Calculated properties

ferroelectric o-phase (Pca21) HfO₂ (111) layer between two grounded Ru (0001) contacts, 6 cation planes thick, hcp Ru strained to fit the film, abrupt single-domain model, polarization counted from cubic fluorite, polarized from bottom to top, with one O vacancy just above cation plane 1 from the bottom (by its place in the cubic fluorite), on a site that is threefold in the bulk, one per 45 Å², neutral cell
functional: r2SCAN+rVV10
remark: not checked against measurements; the vacancy moved to another sort of site, and these values are for that one
distance from the vacancy to the nearest Ru atom after relaxation: 1.77 Å
distance from the vacancy to the nearest O atom after relaxation: 2.19 Å
distance from the vacancy to the nearest Hf atom after relaxation: 2.02 Å